* cyclo[C(CCH)CCHCHCH] adsorbed on Rh(211) precovered with 15.0 O per nm², 1.07 nm² cell: rev-vdW-DF2 (remark: the surface itself rearranges; the search may have missed a lower arrangement of the layer) q_ads (Bader) 0.12 e, ΔΦ_ads -1.11 eV, highest-frequency harmonic mode of the adsorbate 3362 cm⁻¹